First-principles data

LAK ΔSCF on r²SCAN geometries gives a Hf atom (bonded to 4 O at 2.03 to 2.17 Å and 3 W at 3.03 to 3.61 Å; 3.0 Å into the monoclinic HfO2(010) from the electrode's outer plane) in a stack of monoclinic HfO2(010) between W(110) electrodes (remark: atoms' shifts narrowly missed their lab check; one small model of the interface; a final state screened by an electron from the metal, up to 1 eV under the poorly screened one; the oxide's binding energies are probably too high) a Fermi-referenced Hf 4f binding energy of the solid minus the vacuum-referenced value for HfF4 gas of -9.00 eV.
PBEsol ΔSCF on r²SCAN geometries gives a Hf atom (bonded to 5 O at 1.96 to 2.69 Å and 1 Pt at 2.62 Å; 2.5 Å into the monoclinic HfO2(010) from the electrode's outer plane) in a stack of monoclinic HfO2(010) between Pt(111) electrodes (remark: atoms' shifts narrowly missed their lab check; one small model of the interface; the oxide's binding energies are probably too high) a Fermi-referenced Hf 4f binding energy of the solid minus the vacuum-referenced value for HfF4 gas of -9.51 eV.
r²SCAN ΔSCF gives a Hf atom (bonded to 6 O at 2.07 to 2.48 Å and 1 C at 2.12 Å; bonded to the added C; 2.8 Å into the orthorhombic Hf0.5Zr0.5O2 from the electrode's outer plane that the polarization points towards) at C on O's site (1.4 Å outside the electrode's outer plane that the polarization points towards) in a stack of orthorhombic-phase Hf0.5Zr0.5O2 with TiN(111) top and bottom electrodes and 5.6 O atoms added per nm² (remark: atoms' shifts narrowly missed their lab check; one small model of the interface; the oxide has a head-to-head domain wall; a final state screened by an electron from the metal, up to 1 eV under the poorly screened one; the oxide's binding energies are probably too high) a Fermi-referenced Hf 4f binding energy of the solid minus the vacuum-referenced value for HfF4 gas of -8.91 eV.
LAK ΔSCF on r²SCAN geometries gives a Hf atom (bonded to 7 O at 2.04 to 2.35 Å; 2.8 Å from the defect's centre; 3.5 Å into the amorphous HfO2 from the electrode's outer plane) at H on O's site (2.6 Å into the amorphous HfO2 from the electrode's outer plane) in a stack of amorphous HfO2 between TiN(001) electrodes with 5.2 more O per nm² (remark: atoms' shifts narrowly missed their lab check; one small model of the interface; the stack has a lower, rebuilt form; atoms move off their sites; a final state screened by an electron from the metal, up to 1 eV under the poorly screened one; the oxide's binding energies are probably too high) a Fermi-referenced Hf 4f binding energy of the solid minus the vacuum-referenced value for HfF4 gas of -8.14 eV.
r²SCAN ΔSCF gives a Hf atom (bonded to 5 O at 2.05 to 2.15 Å; 2.2 Å from the defect's centre; 2.8 Å into the amorphous HfO2 from the electrode's outer plane) at an O vacancy (1.8 Å into the amorphous HfO2 from the electrode's outer plane) in a stack of amorphous HfO2 between Ti3AlC(001) electrodes (remark: atoms' shifts narrowly missed their lab check; one small model of the interface; the stack's own moments are left out; a final state screened by an electron from the metal, up to 1 eV under the poorly screened one; the oxide's binding energies are probably too high) a Fermi-referenced Hf 4f binding energy of the solid minus the vacuum-referenced value for HfF4 gas of -8.56 eV.
LAK ΔSCF on r²SCAN geometries predicts that a Hf atom (bonded to 5 O at 2.02 to 2.19 Å, 1 F at 2.14 Å and 1 N at 2.19 Å; bonded to the added F; 2.2 Å into the amorphous HfO2 from the electrode's outer plane) at interstitial F (1.8 Å into the amorphous HfO2 from the electrode's outer plane) in a stack of pair of (001) TiN electrodes separated by amorphous HfO2 and amorphous SiO2 (stack enriched in O by 1.7 atoms/nm²) (remark: atoms' shifts narrowly missed their lab check; one small model of the interface; includes a wider rearrangement of the stack; a final state screened by an electron from the metal, up to 1 eV under the poorly screened one; the oxide's binding energies are probably too high) has a Fermi-referenced Hf 4f binding energy of the solid minus the vacuum-referenced value for HfF4 gas of -8.49 eV.
PBEsol ΔSCF on r²SCAN geometries predicts that a Hf atom (bonded to 7 O at 2.17 to 2.32 Å and 1 N at 2.39 Å; 2.7 Å into the amorphous HfO2 from the electrode's outer plane) in a stack of amorphous HfO2 between TaN(001) electrodes (remark: atoms' shifts narrowly missed their lab check; one small model of the interface; the oxide's binding energies are probably too high) has a Fermi-referenced Hf 4f binding energy of the solid minus the vacuum-referenced value for HfF4 gas of -8.62 eV.
PBEsol ΔSCF on r²SCAN geometries predicts that a Hf atom (bonded to 6 O at 2.01 to 2.23 Å; 3.1 Å into the amorphous HfO2 from the electrode's outer plane) in a stack of amorphous HfO2 MIM capacitor with Ru(0001) electrodes (remark: atoms' shifts narrowly missed their lab check; one small model of the interface; the stack has a lower, rebuilt form; the oxide's binding energies are probably too high) has a Fermi-referenced Hf 4f binding energy of the solid minus the vacuum-referenced value for HfF4 gas of -8.99 eV.
PBEsol ΔSCF on r²SCAN geometries predicts that a Hf atom (bonded to 4 O at 2.03 to 2.15 Å and 2 W at 3.18 to 3.39 Å; 2.2 Å into the orthorhombic Hf0.5Zr0.5O2 from the electrode's outer plane that the polarization points towards) in a stack of orthorhombic Hf0.5Zr0.5O2 between W(001) electrodes (remark: atoms' shifts narrowly missed their lab check; one small model of the interface; the oxide's binding energies are probably too high) has a Fermi-referenced Hf 4f binding energy of the solid minus the vacuum-referenced value for HfF4 gas of -9.20 eV.